PET-OMat-S (machine-learned potential) predicts that Ca₂IrCuC (P4/mmm, no. 123) has a V/N of 20 Å³/atom.
HSE06 predicts that SrNi₂Si₂N (I4/mmm, no. 139) ([100] axis strained uniaxially by +1%) has a V/N of 14 Å³/atom.
optB88-vdW predicts that La₂Ga₃C (Imm2, no. 44) has a DOS within ~0.2 eV of EF of 0.467 states/eV per atom.
r2SCAN gives monoclinic dicopper tin trisulfide a minimum optical phonon frequency ω_min at the Γ point (imaginary modes negative) of 57.12 cm^-1.
r2SCAN predicts that SC16 gallium(III) arsenide ((111) in-plane biaxial strain of +2.25%, no out-of-plane cell relaxation) has a ⟨dNN⟩ of 2.428 Å, a shortest center-to-vertex distance in the Ga coordination polyhedron of 2.420 Å and a maximum first-shell Ga–neighbour separation r_max of 2.564 Å.
HSE06 predicts that KBiO₂ (C2/c, no. 15) ((010) in-plane biaxial strain of +3%) has a computed energy gap of 2.7 eV.
PBEsol+DMFT gives Hf₂TiSe₃Te₃ (P3m1, no. 156) a largest long-lived d-shell local moment in the paramagnetic state of 0.090 μB, a largest instantaneous d-electron local moment of 1.527 μB and a quasi-particle mass in units of the bare band mass of 1.093.
PBEsol+SOC gives CsKFeGeTe4 (I222) a largest local magnetic moment (spin contribution) of 3.236 μB and a magnitude of the largest atomic orbital magnetic moment of 0.096 μB.
HSE06+BSE gives ordered Hf₀.₇₅Ti₀.₂₅O₂ (C2/m, no. 12) ((001) in-plane biaxial strain of -0.8%) an Eb^exc of the direct-exciton ground state of 0.501 eV and a 589 nm refractive index with excitonic contributions included of 2.303.
r2SCAN gives SbAsN₆ (R3, no. 146) ([112̄0] axis strained uniaxially by +1%) a V/N of 12 Å³/atom.
HSE06 predicts that LuAuOS (Cmme) has a V/N of 17 Å³/atom.
r2SCAN predicts that La₃YIn₄O₁₂ (Pm, no. 6) has a V/N of 14 Å³/atom.